Simulation summary

Crystal; Symmetry; System; Theory; Remark; Result
a free-standing (110) film of 8 cation layers cut from monoclinic (P21/c) Hf0.5Zr0.5O2; -; Hf and Zr in alternate planes, with 1 NH3 taken up on each face per 38 Å² cell; one-shot HSE06 on r²SCAN+rVV10 orbitals and geometries; "not checked against measurements; sensitive to the arrangement of H; the k-mesh can miss a band edge"; "E_vac − E_VBM at the surface with the higher E_vac 5.57 eV; ionisation energy I measured to the lower of the slab's two vacuum levels 5.40 eV"
amorphous InGaZnO4 with 6.9 OH per nm²; -; reaction OH* + EtOH → OEt* + H2O (surface group's replacement), 1.16 nm² cell; HSE06-D3(BJ)//r²SCAN+rVV10; "not checked against measurements; one patch of a glass that a learned potential made; the barrier may be largely the molecule's release from another site"; "forward barrier from the adsorbed state 0.75 eV; TS energy relative to isolated reactants -0.25 eV; reverse activation energy relative to the adsorbed products 0.33 eV; overall Ea (max. rise from any state to a later state, incl. desorption) 1.10 eV"
rearranged bare β-Si3N4(0001) after chlorine adsorption to a coverage of 12.0 nm⁻²; -; 1.50 nm² slab cell; r²SCAN+rVV10; a rebuilt layer, which a real surface needn't reach; "vacuum-referenced VBM of the slab's upper half -6.46 eV; LUMO level of the upper half of the slab relative to vacuum -3.89 eV"
MgO; Fm-3m; Mn on Mg's site, charge 0, spin 5/2, about Oh symmetry, nucleus: Mn with 6 O at 2.16 Å, part of the defect and with the most spin; r²SCAN on HSE06 geometries; -; local spin population from Voronoi analysis 4.542 electrons
a shorted capacitor of tetragonal (P4mm) PbZr0.5Ti0.5O3 (001) between Rh-ended RhAl(001) electrodes; -; 16 cation planes thick, ending in (Zr,Ti)O2 below and PbO above, ordered alloy, CsCl-type RhAl strained to fit the film, abrupt single-domain model, polarized toward the top interface, planes counted from the interface that the polarization points away from; r²SCAN+rVV10; "not checked against measurements; the electrode is strained by up to 5.2%"; "Fermi-level density of states of cation layer 1 0.031 per eV per cation; Fermi-level density of states of cation layer 2 0.0048 per eV per cation; Fermi-level density of states of cation layer 3 0.0014 per eV per cation; Fermi-level density of states of cation layer 4 0.00012 per eV per cation; Fermi-level density of states of cation layer 5 3.5e-05 per eV per cation; Fermi-level density of states of cation layer 6 3.6e-06 per eV per cation"
isolated Al adatom on Pt(111) under 3% biaxial tensile strain; -; -; transition-state theory on RPBE with PBEsol's prefactor; not checked against measurements; "surface-diffusion hop rate per path, lowest-barrier direction, 25 °C 3.3e+08 s⁻¹; surface-diffusion hop rate per path, lowest-barrier direction, 100 °C 2.3e+09 s⁻¹; surface-diffusion hop rate per path, lowest-barrier direction, 250 °C 2.2e+10 s⁻¹; surface-diffusion hop rate per path, lowest-barrier direction, 400 °C 7.4e+10 s⁻¹"
amorphous indium gallium zinc oxide with an atomic ratio of In:Ga:Zn = 1:4:1; -; "O atom (bonded to 3 Ga; 3.66 Å from the defect) at an O vacancy (charge 0; the missing O was bonded to 2 Ga and 1 Zn; nearest metals Ga at 1.5 Å, Ga at 1.6 Å, Zn at 2.7 Å, Ga at 3.0 Å and Ga at 3.5 Å)"; r2SCAN; "such values missed their lab check; a learned potential made the glass"; "¹⁷O quadrupolar coupling constant C_Q 4.78 MHz; quadrupole asymmetry parameter η 0.49"
O-deficient site (V_O) with added H close to the a-Al2O3/a-InGaZnO4 interface; -; 0.4 Å into the a-Al2O3 from interface 2; HSE06; "one site in one model; one charge is only metastable; the passivant doesn't stay bonded at the defect; the defect moves or rebonds away from this site; includes a wider rearrangement of the stack; an unsure charge correction; its depth differs with its charge; this method missed its lab check"; "+3/+2 CTL referenced to the VBM of amorphous InGaZnO4 4.96 eV; +3/+1 CTL referenced to the VBM of amorphous InGaZnO4 3.57 eV"
extra O atom at an interstitial site near the amorphous HfO2/amorphous In3GaZn2O8 interface; -; 5.1 Å deep in the a-HfO2 layer measured from interface 1, with bonds to 3 Hf and 1 O when charged +2, and to 3 Hf when charged -2; TASK; "one site in one model; includes a wider rearrangement of the stack; the defect moves or rebonds away from this site; the same calculation in HSE06 missed its lab check"; spacing of the (q/q−1) and (q+1/q) charge transition levels, U_eff = ε(q/q−1) − ε(q+1/q), at q = -1 -0.35 eV
monoclinic HfO2; P21/c; Si on Hf's site next to Sn on Hf's site, in its lowest form at each charge; HSE06; not checked against measurements; "change in defect formation energy at -1.5% volumetric strain under hydrostatic deformation, charge state 0 35 meV; change in defect formation energy at +1.5% volumetric strain under hydrostatic deformation, charge state 0 -47 meV; strain-induced shift in formation energy under -2% in-plane biaxial strain on (001), charge state q = 0 -505 meV; strain-induced shift in formation energy under +2% in-plane biaxial strain on (001), charge state q = 0 225 meV; ΔEf (q = 0) at -1% strain under uniaxial stress along [100] -49 meV; ΔEf (q = 0) at +1% strain under uniaxial stress along [100] 49 meV"
Hf(NMe2)4 adsorbed on bare monoclinic ZrO2(001); -; adsorbed as the whole molecule, 0.93 per square nanometre; ωB97M-V//r²SCAN+rVV10; "not checked against measurements; partly dissociated, with a bond stretched by over 18%; the clean slab may have lower forms"; electronic adsorption energy ΔE_ads, exothermic negative -5.15 eV
amorphous Ga-Zn-O with Ga:Zn = 1:5; -; "Zn atom (bonded to 4 O; 3.82 Å from the defect) at interstitial H (charge -1; as a hydroxyl; nearest metals Zn at 2.3 Å, Zn at 2.5 Å, Zn at 2.8 Å, Zn at 3.0 Å and Zn at 3.4 Å)"; r2SCAN; "such values missed their lab check; a learned potential made the glass; metals trap two of the electrons, and in HSE06 such forms are almost never as stable as charge +1; includes a lasting rearrangement of the glass"; "electric quadrupole interaction constant C_Q(⁶⁷Zn) -18.6 MHz; quadrupole asymmetry parameter η 0.74"
gallium(III) arsenide; #216; silicon on the gallium sublattice at the Ga core of a vacancy-type Frank partial, b = 1/3⟨111⟩, ξ = ⟨110⟩, SF plane (111), best core geometry from the search, supercell length 16.0 Å per defect along the line; r2SCAN; "this method missed its lab check in Si; includes the potential of a charged line, which depends on the cell"; binding energy to the dislocation in charge state +1 (positive = attractive) 0.54 eV
gas-phase ligand redistribution reaction SiH(CH3)2(N(CH3)2) + AlH3 → SiH2(CH3)(N(CH3)2) + AlH2(CH3); -; -; ωB97X-D3(BJ); -; "molar activation entropy from infinitely separated reactants along the singlet reaction path at 1 bar and 298 K -170.4 J/(mol K); ZPVE term in the enthalpy barrier for the singlet channel with respect to infinitely separated reactants 15.9 kJ mol⁻¹"
α-cristobalite SiO2(101) slab with 4.9 single Si–OH groups per square nanometer of surface; -; "reaction Ta-O-H* + InMe3 → Ta-O-InMe2* + CH4 (next cycle's ligand exchange; following O-H* + TaCl5 → O-TaCl4* + HCl and then O-TaCl4* + H2O → O-TaCl3(OH)* + HCl and then O-TaCl3(OH)* + H2O → O-TaCl2(OH)2* + HCl and then O-TaCl2(OH)2* + H2O → O-TaCl(OH)3* + HCl and then O-TaCl(OH)3* + H2O → O-Ta(OH)4* + HCl; the grafted Ta is bonded to one O and one OH of the surface), A_cell = 1.63 nm²"; RPBE//r²SCAN+rVV10; not checked against measurements; "adsorption energy E_ads of the reactant (negative = exothermic) 0.00 eV; E(separated products) − E(separated reactants) -1.39 eV; reaction energy from isolated reactants to adsorbed products (before desorption) -1.32 eV; gaseous product desorption energy -0.07 eV"
Cl substituting for Si at the coincidence interface of tetragonal MoSi2(110) with O-terminated α-quartz SiO2(0001); -; 1 solute per 1.59 nm², 9:7 surface unit cell match, twist angle 19°, SiO2 strain 4.4% and 4%; r2SCAN; "not checked against measurements; an idealized interface, with no sites tried inside the SiO2; the partner has distorted; the fracture surfaces are metastable; the conductor would break within itself first; the bare oxygen-rich face may have a lower form"; ΔEFS of a substitutional solute, bulk MoSi2 site to MoSi2 fracture surface (negative if bound) -6.40 eV
oxygen interstitial near the interface between orthorhombic Hf0.5Zr0.5O2(100) and amorphous Al2O3; -; within amorphous Al2O3, 4.4 Å off interface 1, attached to 3 Al in charge state q = 0, to 3 Al in charge state q = -2; HSE06; "one site in one model; a metastable level; not converged with the cell's size; a charge may be bound only by the small cell; its depth differs with its charge; this method missed its lab check; includes rebonding"; "optical (-1 → -2) transition level above the o-Hf0.5Zr0.5O2 VBM 4.19 eV; relaxation energy after the vertical transition from charge -1 to -2 2.06 eV; optical (-2 → -1) transition level above the o-Hf0.5Zr0.5O2 VBM 0.67 eV; relaxation energy after the vertical transition from charge -2 to -1 1.46 eV; mass-weighted displacement ΔQ between charge states -1 and -2 3.4 amu^½ Å"
alpha-aluminium oxide; -; oxygen-oxygen pair (O_i–O_i), charge +2, C1 symmetry, local vibrational mode: the 2nd highest of 2, mainly a stretch of O-O; r2SCAN; -; "kinetic-energy weight of the mode on the defect O more distant from its closest O 0.50; squared amplitude of the normalized mass-weighted eigenvector on one O atom at a distance of 1.38 Å from the defect O 0.47; angle of the motion from the c axis (for the defect's O with the longer distance to its nearest O) 86 degrees"
an O vacancy near the interface of amorphous Al2O3 on ZnO(11-20); -; 2.4 Å into the ZnO from interface 2, at a site bonded to 4 Zn; TASK; "one site in one model; shallow levels aren't counted"; "lowest-energy charge state with the Fermi level at the ZnO valence band edge 2 e; stable charge state for the Fermi level at the ZnO conduction band minimum 0.00 e"
Ge grain-boundary diffusion in the (11-22)[1-100] symmetric tilt GB of HCP Ru; -; -; r2SCAN; this method missed its lab check; "Ea along [1-100], with any defect formation energy included 3.84 eV; Ea along [11-2-3], with any defect formation energy included 3.52 eV; minimum activation energy over directions, referenced to bulk diffusion -0.93 eV; segregation-corrected activation energy difference, Qgb + E_seg − Q_bulk (easiest direction) -1.29 eV"
amorphous indium gallium zinc oxide with an atomic ratio of In:Ga:Zn = 2:3:1; -; "O atom (bonded to 3 Ga; 3.96 Å from the defect) at interstitial H (charge +1; as a hydroxyl; nearest metals Ga at 2.3 Å, Zn at 2.5 Å, In at 2.6 Å, Ga at 3.0 Å and In at 3.2 Å)"; LAK on r²SCAN geometries; "such values missed their lab check; a learned potential made the glass"; ¹⁷O quadrupolar coupling constant C_Q 4.85 MHz
titanium tantalum nitride (TiTaN2); #141; beryllium diffusion by exchange with a vacancy, ordered compound, not a random alloy, X_N–V_N pair (X = migrating atom); r2SCAN; this method missed its lab check; diffusion activation energy at constant vacancy concentration 2.45 eV
magnesium zinc oxide (MgZnO2); #26; silicon substitutional on oxygen (Si_O), ordered alloy, lattice site 2a, coordination shell Mg ×2, Zn ×2 at avg. 1.98 Å; HSE06; -; "0–0 transition energy for hole capture starting from charge state +3 2.46 eV; reorganization energy for hole capture by the q = +3 defect 1.16 eV; ⟨ħω⟩ (h⁺ capture, initial q = +3) 50 meV; classical barrier ΔEb for non-radiative hole capture in the +3 charge state 0.36 eV; vertical emission energy for radiative hole capture by the +3 state 1.30 eV; luminescence band width at 300 K for capture of a hole by the defect with charge +3 0.66 eV"
otherwise H-covered Si(110); -; "band of the antisymmetric deformation of CH3 bonded to Si (mixed with the antisymmetric deformation of CH3 bonded to Ga; 2 modes per cell) at the reacting site after the step Ga(CH3)3(g) → Ga(CH3)2* + CH3* (at two bonded surface atoms (bare Si and bare Si)), 1.3 nm² cell"; r²SCAN+rVV10; the product may have lower forms; contrib. of named motion to band 69 %
Pt-Al compound PtAl; #198; free-standing (100) nanofilm (thickness 4.88 nm), 40 atomic planes, top and bottom Al/Pt-terminated and truncated 0.92 Å above the next Al/Pt plane; PBEsol on rescaled r²SCAN geometries; not checked against measurements; "per-atom excess energy E_exc vs. bulk (0 K) 0.061 eV per atom; effective surface energy γ_eff at 0 K (excess energy per nominal area) 1.64 J/m2"
a single Sb adatom at an A step (with a square microfacet) of Cu(111); -; -; transition-state theory on r²SCAN+rVV10; this method missed its lab check on barriers; "per-path rate constant for hopping along the foot of the step at 25 °C 3.9e+06 s⁻¹; per-path rate constant for hopping along the foot of the step at 100 °C 5.7e+07 s⁻¹; per-path rate constant for hopping along the foot of the step at 250 °C 1.2e+09 s⁻¹; per-path rate constant for hopping along the foot of the step at 400 °C 6.6e+09 s⁻¹"
bare GaN(10-10); -; "F atom (bonded to Ga of the surface; F-surface Ga 1.78 Å) of reacted SF6 (split into F3S (on N), F (on N) and 2 × F (on Ga)), coverage 1.01 per nm²"; r²SCAN ΔSCF on r²SCAN+rVV10 geometries; "not checked against measurements; other products may be lower"; "ΔBE(F 1s) vs. F bonded to S in SF6(g) -6.25 eV; F 1s binding-energy shift excluding final-state relaxation, relative to F bound to S in gaseous SF6 -3.77 eV; F 1s BE shift due to final-state effects, referenced to F bound to S in SF6 vapor -2.48 eV"
C; Fd-3m; Al on C's site next to O on C's site, charge -1, Cs symmetry, atom: the defect's O, with 2 C and 1 Al as neighbours; r2SCAN; -; "single-atom spring constant k_max along the stiffest direction with all other atoms clamped 55.2 eV/Å²; middle eigenvalue of the on-site force-constant matrix with all other atoms held fixed 46.7 eV/Å²; on-site force constant along the softest direction (all other atoms fixed) 14.5 eV/Å²"
adsorbate-free W(110); -; O atom (bonded to C and Si) of intact adsorbed Si(OEt)4, adsorbed at a surface density of 0.88 × 10¹⁴ per cm²; r²SCAN on r²SCAN+rVV10 geometries; "partly dissociated, with a bond stretched by over 18%; at best metastable, as a reacted form is lower; the hole is probably overscreened in this small cell"; "Bader atomic charge q(O) in the core-hole final state, hole charge counted -0.80 e; extra electrons in the adsorbate's Bader volumes with the core hole relative to the ground state (overestimate of charge transfer) 0.63"
amorphous Ga-Zn-O with Ga:Zn = 2:1; -; "O atom (of a hydroxyl; neighbours Ga at 1.89 Å (which has 5 O); H at 0.963 Å; 0.96 Å from the defect) at interstitial H (charge -1; as a hydroxyl; nearest metals Ga at 2.4 Å, Zn at 2.7 Å, Ga at 2.8 Å, Ga at 3.0 Å and Ga at 3.0 Å)"; HSE06 on r²SCAN geometries; "such values missed their lab check; a learned potential made the glass; metals trap two of the electrons"; "¹⁷O quadrupolar coupling constant C_Q -7.56 MHz; quadrupole asymmetry parameter η 0.61"
reaction [Pb(C2O4)(H2O)2] + C2O4²⁻ ⇌ [Pb(C2O4)2]²⁻ + 2 H2O in aqueous solution; -; ligand, in any protonation state: oxalate; DLPNO-CCSD(T)/CBS//B3LYP-D4 plus ωB97M-V/SMD solvation with no outer waters; "the same calculation in ωB97M-V/SMD missed its lab check; the method's mean absolute error on like measurements is 9.5 log units"; log10 of the stability constant at 25 °C 8.8
a-In-Si-Zn-O (In:Si:Zn = 3:1:2) containing an H_i defect; -; structure 2, 145 atoms per cell; HSE06 (relaxed in HSE06); "a learned potential made the glass; the activation energy is too high, to judge by measurements on In-Ga-Zn oxides"; long-range migration barrier from the lowest-energy site, charge state +1 1.42 eV